Within r2SCAN+DMFT at 600 K with a fixed double counting, paramagnetic, MnOs (#221) (double counting: fixed, bands: r2scan, kelvin: 600) is found to have a DMFT gap in the paramagnetic phase of 0.0 eV, a largest long-lived local moment along one axis in paramagnetic DMFT of 2.51 μB and a max. local √⟨m_z²⟩ (DMFT) of 2.94 μB. Within r²SCAN, CaAuTl (Cmcm) is found to have a ρ of 9.58 g/cm^3, an E_compound − E_competing phases of -17 meV atom⁻¹, a cohesive energy (E_coh) of 3.14 eV per atom and a density of states at the Fermi level of 0.40 per eV per atom. Within r2SCAN+rVV10, the (110) face of CLYC (Cs2LiYCl6) is found to have an E_surf of 0.31 J m-2. BaAl2Sb2O7 (#155) was studied in r²SCAN, where its incompressibility equals 61 GPa. Mg3Rh3Ge (#166) was studied in r²SCAN, where its ΔHf equals -0.57 eV per atom. Within r2SCAN+U, BaCaFe4O7 (Cc) is found to have a shear modulus of elasticity of 32 GPa and a tensile modulus of 87 GPa. sulvanite Cu3VS4 (P-43m) was studied in HSE06, where its calculated minimum direct band gap equals 2.38 eV. Within r²SCAN, ThSi (#225) is found to have a net magnetic moment μ of 0.00 μB per atom.